{"formula": "orthorhombic gallium tin oxide Ga2SnO4", "sg": "Ama2", "xc": "DFT-r2SCAN", "elastic constant C11 [GPa]": 110, "elastic constant C12 [GPa]": 36.9, "elastic constant C13 [GPa]": 35.9, "elastic constant C22 [GPa]": 89.5, "elastic constant C23 [GPa]": 30.8, "elastic constant C33 [GPa]": 146}
{"formula": "SmOBr", "sg": "P4/nmm", "case": "at 300 K", "xc": "r2SCAN+rVV10", "frequency ω at which the normalized cumulative κL reaches 50% [cm⁻¹]": 68, "frequency ω at which the normalized cumulative κL reaches 90% [cm⁻¹]": 406}
{"formula": "tetragonal B2CS", "sg": "I-42d", "xc": "DFT-r2SCAN", "frequency of the strongest Raman-active phonon [cm⁻¹]": 740, "percentage of the total Raman spectral area in the strongest line": 19, "scattering efficiency of the strongest Raman-active phonon [×10⁻⁹ per cm per sr]": 210, "summed Raman efficiency ΣS_i (all peaks) [×10⁻⁹ per cm per sr]": 1100, "mean optical dielectric constant": 7.43}
{"formula": "tetragonal SiO2 (silicon(IV) oxide)", "sg": "I-42d", "case": "p-type transport", "xc": "HSE06 with spin–orbit coupling", "Seebeck coefficient at 600 K and a carrier concentration of 1e+18 cm⁻³ [uV/K]": 843, "Seebeck coefficient at 600 K and a carrier concentration of 1e+19 cm⁻³ [uV/K]": 644, "Seebeck coefficient at 600 K and a carrier concentration of 1e+20 cm⁻³ [uV/K]": 447, "Seebeck coefficient at 600 K and a carrier concentration of 1e+21 cm⁻³ [uV/K]": 256}
{"formula": "rhombohedral CaSnC2O6", "sg": "R-3", "xc": "DFT-r2SCAN", "E_above_hull [meV per atom]": 112, "E_coh [eV/atom]": 5.63, "calculated density [g cm⁻³]": 3.52, "formation enthalpy with spin-orbit coupling [eV/atom]": -1.867}
{"formula": "rhombohedral lead magnesium fluoride PbMgF6", "sg": "R-3", "xc": "DFT-r2SCAN", "rms atomic displacement of lead per Cartesian direction at 298 K [Å]": 0.090, "rms atomic displacement of magnesium per Cartesian direction at 298 K [Å]": 0.097, "rms atomic displacement of fluorine per Cartesian direction at 298 K [Å]": 0.125}
{"formula": "Ba3ZnO4", "sg": "R-3c", "xc": "DFT-r2SCAN", "ε∞": 3.98, "ionic dielectric constant": 19.0, "real part of the refractive index": 1.99, "birefringence": 0.037, "R (below Eg)": 0.110, "electronic polarizability [Å³ per formula unit]": 17.7}
{"formula": "orthorhombic Na2CoCl4 (sodium tetrachlorocobaltate(II))", "sg": "Pnma", "xc": "r2SCAN+U", "mean on-site force constant Φii of Na [N/m]": 33, "mean on-site force constant Φii of Co [N/m]": 154, "mean on-site force constant Φii of Cl [N/m]": 65}
{"formula": "La2O2Te", "sg": "I4/mmm", "case": "at 600 K", "xc": "DFT-r2SCAN", "phonon thermal conductivity (κph) [W m-1 K-1]": 3.5, "lattice thermal conductivity without isotope scattering [W m-1 K-1]": 3.6, "phonon thermal conductivity for a grain size of 100 nm [W m-1 K-1]": 2.9, "phononic thermal diffusivity [mm²/s]": 2.0, "volumetric specific heat at constant volume [MJ/(m³ K)]": 1.79, "heat-capacity-weighted phonon–phonon linewidth in per cent of frequency": 3.7}
{"formula": "tetragonal SnF4 (stannic fluoride)", "sg": "I4_1/a", "xc": "DFT-r2SCAN", "highest phonon frequency ω_max [cm⁻¹]": 553, "average phonon wavenumber [cm⁻¹]": 317, "Debye temp. (from avg. phonon frequency) [K]": 608, "maximum phonon gap width Δω_max [cm⁻¹]": 14, "energy of zero-point lattice vibrations [meV per atom]": 58.9, "specific heat at constant volume at 298 K [J g⁻¹ K⁻¹]": 0.517}
{"formula": "rhombohedral In4CdP4S", "sg": "R3m", "case": "conduction electrons", "xc": "r2SCAN with spin–orbit coupling", "Seebeck coefficient at 600 K and a carrier concentration of 1e+18 cm⁻³ [uV/K]": -287, "Seebeck coefficient at 600 K and a carrier concentration of 1e+19 cm⁻³ [uV/K]": -121}
{"formula": "orthorhombic strontium calcium sulfide SrCa2S3", "sg": "Immm", "xc": "DFT-r2SCAN", "highest phonon frequency ω_max [cm⁻¹]": 333, "maximum longitudinal phonon frequency at the Gamma point [cm⁻¹]": 333, "average phonon wavenumber [cm⁻¹]": 185, "Debye temp. (from avg. phonon frequency) [K]": 355, "maximum phonon gap width Δω_max [cm⁻¹]": 0, "energy of zero-point lattice vibrations [meV per atom]": 34.4}